scandium zirconium nitride (Sc3Zr2N4) [R-3m] by vdW-DF3-opt2 -> N(E) within ~0.2 eV of E_F 0.334 states/eV per atom
intermetallic CaZn3Al(100) surface [I4mm], t_film = 8.3 Å by DFT (PBEsol) -> N(E) within ~0.2 eV of E_F 0.485 states/eV per atom
Pd4Ni2Ge2Si [Amm2], (010) surface, 21.7 Å film by N12 -> N(E) within ~0.2 eV of E_F 0.299 states/eV per atom
intermetallic Zr2Pd3NiAl2 [P3m1] by hybrid DFT (HSE06) -> N(E) within ~0.2 eV of E_F 0.508 states/eV per atom
La2NTe(100) surface [P4/nmm], t_film = 9.4 Å by r2SCAN+D3(BJ) -> N(E) within ~0.2 eV of E_F 0.670 states/eV per atom
niobium molybdenum silicide (NbMoSi) [Pnma], (001) facet, t_film = 16.1 Å by HSE12s -> N(E) within ~0.2 eV of E_F 0.614 states/eV per atom
MgZrZn2, (110) film, about 9 Å thick, with In for the outermost Mg by DFT (PBEsol) -> N(E) within ~0.2 eV of E_F 0.667 states/eV per atom
Au2SnBi [P-6m2], (11-20) surface, 6.7 Å film by HISS -> N(E) within ~0.2 eV of E_F 0.431 states/eV per atom
intermetallic ScAuSn, slab cut parallel to the (10-10) plane, approximately 8 Å thick, indexed in the unit cell of the ordered structure by mBEEF -> N(E) within ~0.2 eV of E_F 0.600 states/eV per atom
hafnium vanadium oxide (HfVO4) [P21/c], (001) facet, t_film = 14.6 Å by DFT (PBEsol) -> N(E) within ~0.2 eV of E_F 0.376 states/eV per atom, spin polarization P close to the Fermi level 99.99 %, maximum local spin moment 1.181 μ_B
intermetallic Rh2Co3Ni(11-20) surface [P3m1], t_film = 7.7 Å by rev-vdW-DF2 -> N(E) within ~0.2 eV of E_F 1.510 states/eV per atom, spin polarization P close to the Fermi level -35.44 %, maximum local spin moment 1.910 μ_B
intermetallic PtAgCu2 [I4/mmm] by hybrid DFT (HSE06) -> N(E) within ~0.2 eV of E_F 0.191 states/eV per atom, average Fermi velocity 12.03 10⁵ m/s